{"formula": "BaNdFe₂O₅", "sg": "P4/mmm, tetragonal", "xc": "r2SCAN meta-GGA", "AFM transition temperature TN with 4f local moments omitted [K]": 536, "TMF (4f moments excluded) [K]": 804, "Curie–Weiss temperature excluding 4f moments [K]": -180, "magnon bandwidth [meV]": 133, "maximum magnon velocity [km/s]": 25}